Calculated properties

When a (110)-oriented slab of Mn3MoTi2 (about 8 Å thick, with Re for the outermost Mn) is calculated with HISS, the calculated bandgap is 0.0 eV.

We ran HSE06 on the (11-20) Be2MgP2 surface [P-3m1] (12.7 Å film) and found that its calculated bandgap is 1.4 eV.

We ran HSE06 on the (110) surface of In6AsSb5 [Amm2] (8.4 Å film) and found that its calculated bandgap is 0.0 eV.

We ran HSE06+D3(BJ) on a two-dimensional crystal of GeNbTe4 [Cmc21] (2 layers) and found that its calculated bandgap is 0.0 eV.

When the (001) Mn6MoTi5 surface [Immm] (18.7 Å film) is calculated with PBEsol+DMFT, the calculated bandgap is 0.0 eV.

When CoMoRh2 [Amm2] is calculated with r2SCAN, the calculated bandgap is 0.0 eV.

When the (10-10) ordered ZrNi2In0.5Ga0.5 surface [P-3m1] (3.6 Å film) is calculated with r2SCAN, the calculated bandgap is 0.0 eV.

When ordered Zn0.3Cd0.5Hg0.2Se0.2Te0.8 [Pm] is calculated with r2SCAN0, the calculated bandgap is 1.7 eV.

We ran HSE06 on the (110) CoGaMnPt surface [F-43m] (4.2 Å film) and found that its calculated bandgap is 0.0 eV.

When AlInN4ScY [P2/m] is calculated with HSE06, the calculated bandgap is 2.6 eV.

We ran HSE06 on the (001) ordered Si0.5Sn0.5 surface [P4322] (5.9 Å film, hydrogen-capped) and found that its calculated bandgap is 2.5 eV.

When the (010) ordered In0.8Ga0.2As0.6Sb0.4 surface [Cm] (6.6 Å film) is calculated with HSE06, the calculated bandgap is 0.8 eV.

When the (11-20) surface of PbMn2Cl6 [P-31m] (12.9 Å film) is calculated with HSE06, the calculated bandgap is 4.3 eV.

We ran LAK on AgCaMg5Sr [Pm] and found that its calculated bandgap is 0.0 eV.

When the (100) surface of Pd4Sn [Fdd2] (4.8 Å film) is calculated with HSE06, the calculated bandgap is 0.0 eV.

When the (100) surface of SrMg2InGe [I4mm] (4.5 Å film) is calculated with HSEsol, the calculated bandgap is 0.0 eV.

When the (100) surface of HfZrTa2Si2 [I4mm] (5.7 Å film) is calculated with r2SCAN, the calculated bandgap is 0.0 eV.

When the (010) Ag2HgSeSiTe3 surface [Cm] (13.1 Å film) is calculated with r2SCAN, the calculated bandgap is 1.0 eV.

When a (10-10)-oriented slab of GeNi3Si2Ti3 (about 10 Å thick (on the ordered crystal's own axes), with V for the outermost Si) is calculated with r2SCAN, the calculated bandgap is 0.0 eV.

When the (101) CoNb2 surface [I4/mcm] (7.7 Å film) is calculated with HSE06, the calculated bandgap is 0.0 eV.

When Ti4Ni3Ag5Al4 [P-43m] is calculated with r2SCAN+rVV10, the calculated bandgap is 0.0 eV.

When Cd2MgSSe2 [P3m1] is calculated with HSE06, the calculated bandgap is 1.1 eV.

We ran r2SCAN+SOC on Sb2ZnZr6 [P-62m] and found that its calculated bandgap is 0.0 eV.

When the (100) AsBiLaNi2 surface [P4/nmm] (4.4 Å film) is calculated with PBEsol, the calculated bandgap is 0.0 eV.

We ran PBEsol on the (110) Mo4TaW2 surface [I4mm] (8.9 Å film) and found that its calculated bandgap is 0.0 eV.

When the (110) HfNZr4 surface [P-1] (3.7 Å film) is calculated with HSE03, the calculated bandgap is 0.0 eV.

When the (010) BiO8SbY2 surface [Cmmm] (3.6 Å film) is calculated with HSE06, the calculated bandgap is 2.0 eV.

When Cl2PtTe [P-1] is calculated with HSE06, the calculated bandgap is 1.8 eV.

We ran GW (G0W0@r2SCAN) on ordered MgAs0.5P3.5 [P1] and found that its calculated bandgap is 1.2 eV.

When the (110) BPSi2 surface [I-42d] (15.8 Å film) is calculated with HSE06, the calculated bandgap is 0.2 eV.

When Cu5Ge [Cmmm] is calculated with HSE06, the calculated bandgap is 0.0 eV.

When the (110) Ta3VW4 surface [P4/mmm] (11.2 Å film) is calculated with LDA, the calculated bandgap is 0.0 eV.